DFT results

At the PBE level, the (11-20) facet of Si2CGe (No. 160) (5.1 Å thick) shows a density of states N(E) averaged over approximately E_F ± 0.2 eV of 0.330 states/eV per atom.
According to PBE, the (001) facet of orthorhombic NiGe (5.7 Å thick) (remark: doubtful: it includes the strain energy of another functional's geometry) has a surface energy σ of 1.39 J/m².
At the r²SCAN level, a neutral S_{i} center in ordered In0.25Ga0.75Se0.75S0.25 (No. 156) (cell size N_atoms = 32) (remark: doubtful) shows a theoretical largest gap near E_F of 1.099 eV.
At the PBEsol+D3(BJ) level, the (11-20) facet of Mg4AlSb (magnesium aluminum antimonide) (No. 166) (7.0 Å thick) shows a work function φ of 3.95 eV.